Computed values

crystal	symmetry	case	functional	remark	result
orthorhombic Ba2In2O5	Pmm2	neutral H interstitial, 36-atom host supercell	DFT-PBEsol	-	net spin moment of the cell 0.926 μB; largest spin moment on one atom 0.125 μB
Zn3V2O8	Cmce	Re substituting for Zn (site 2 of 2), 1 in 6	DFT (r2SCAN)	-	net spin moment of the cell 0.989 μB; largest spin moment on one atom 0.224 μB
Sr3BeN2O	P4/mmm	Li substituting for Be, 1 in 4	MS1	doubtful: the moment doesn't fit the electron count, so bands are partly filled on this k-mesh	net spin moment of the cell 0.555 μB; largest spin moment on one atom 0.140 μB
monoclinic ordered Sc2Hf0.5Ti0.5O5	Cm	Cd-for-Sc substitution (site 1 of 4), 1-in-12 replacement	N12	-	net spin moment of the cell 1 μB; largest spin moment on one atom 0.442 μB
tetragonal SnGe2N4	I-42d	In-for-Sn substitution, 1-in-4 replacement	DFT (LDA)	-	net spin moment of the cell 1 μB; largest spin moment on one atom 0.109 μB
rhombohedral Ca3CoRhO6	R-3c	neutral Ca antisite on the Co site, 44-atom host supercell	r²SCAN+rVV10	-	net spin moment of the cell 12.99 μB; largest spin moment on one atom 2.886 μB
rhombohedral GaS	R-3m	Ta-for-Ga substitution, 1-in-14 replacement	DFT-PBEsol	-	net spin moment of the cell 2 μB; largest spin moment on one atom 1.659 μB
trigonal Rb2RhF6	P-3m1	neutral Li interstitial, 27-atom host supercell	vdW-DF2	-	net spin moment of the cell 2 μB; largest spin moment on one atom 0.644 μB
rhombohedral Mg2CoWO6	R3	neutral W-site vacancy, 40-atom host supercell	DFT-PBEsol	-	net spin moment of the cell 12 μB; largest spin moment on one atom 2.567 μB
trigonal Ge2As2Te5	P-3m1	Cr-for-Ge substitution, 1-in-8 replacement	DFT-PBEsol	doubtful: the run may have ended in a false, metastable or unconverged electronic or spin state	net spin moment of the cell 0.000 μB; largest spin moment on one atom 0.000 μB
β-SeO2	-	Cu-for-Se substitution (site 1 of 2), 1-in-16 replacement	r²SCAN+D3(BJ)-ATM	doubtful: the cell's symmetry or starting geometry may have kept it from a lower structure	net spin moment of the cell 3 μB; largest spin moment on one atom 1.069 μB
tetragonal BaO2	I4/mmm	Gd substituting for Ba, 1 in 8	mTASK	-	net spin moment of the cell 8 μB; largest spin moment on one atom 6.785 μB
scheelite-type CaMoO4	I41/a	V substituting for Mo, 1 in 8	DFT-PBEsol	-	net spin moment of the cell 1 μB; largest spin moment on one atom 0.148 μB
m-ZrO2	-	vanadium-for-Zr substitution, 1-in-8 replacement	HLE16	-	net spin moment of the cell 1.003 μB
Mg2AuGaSe4	I-42m	neutral Ga vacancy, 32-atom cell	DFT-PBEsol	doubtful: the moment doesn't fit the electron count, so bands are partly filled on this k-mesh	net spin moment of the cell 1.143 μB; largest spin moment on one atom 0.108 μB
double perovskite MgLa2ZrO6	-	Sc-for-Zr substitution, 1-in-4 replacement	DFT (r2SCAN)	-	net spin moment of the cell 1 μB; largest spin moment on one atom 0.094 μB
rhombohedral Al2NP	R3m	neutral Al-site vacancy (4-fold site), 52-atom host supercell	r²SCAN+D3(BJ)	-	net spin moment of the cell 0.925 μB; largest spin moment on one atom 0.229 μB
NbTe4	C2/c	Co substituting for Nb, 1 in 6	DFT-PBEsol	doubtful: the moment doesn't fit the electron count, so bands are partly filled on this k-mesh	net spin moment of the cell 3.056 μB; largest spin moment on one atom 1.760 μB
CsYMnBr6	P312	K substituting for Cs, 1 in 6	DFT-PBEsol	-	net spin moment of the cell 30 μB; largest spin moment on one atom 4.473 μB
rhombohedral CsICl6	R-3m	Se-for-Cl substitution, 1-in-24 replacement	DFT (r2SCAN)	-	net spin moment of the cell 1 μB; largest spin moment on one atom 0.390 μB
CdI2-type NiO2	-	Te-for-Ni substitution, 1-in-9 replacement	r²SCAN+rVV10	-	net spin moment of the cell 2 μB; largest spin moment on one atom 0.349 μB
orthorhombic Ca2GeO4	Fddd	Ga-for-Ge substitution, 1-in-6 replacement	DFT (r2SCAN)	-	net spin moment of the cell 1 μB; largest spin moment on one atom 0.178 μB
hexagonal LaFe	P6_3/mmc	neutral Fe-site vacancy (site 2 of 2), 32-atom host supercell	DFT (r2SCAN)	doubtful	net spin moment of the cell 20.08 μB
trigonal ordered Ga0.625Al0.375Se0.875S0.125	P3m1	P-for-Se substitution (site 3 of 7), with 14.3% phosphorus	HSE06+D3(BJ)	doubtful	net spin moment of the cell 0.125 μB; largest spin moment on one atom 0.063 μB